Task: estimate the r2SCAN on r2SCAN+rVV10 geometries result for a surface O atom (bonded to Si, and to Hf of the adsorbate; 0.2 Å above the adsorbate-free surface's top heavy atom) beside the adsorbed product of the step O-Hf(MeCp)2(OMe)* + H2S → O-Hf(MeCp)2(SH)* + MeOH (earlier: Hf(MeCp)2Me(OMe) binds at O-H and loses Me as CH4) on (101) face of alpha-cristobalite SiO2 carrying 4.9 hydroxyls per square nanometre as single silanols (θ = 0.61 nm⁻²) (remark: the product may have lower forms).
Answer: ground-state QTAIM charge of O -1.46 e and Bader charge on core-ionised O, counting the hole's positive charge -0.84 e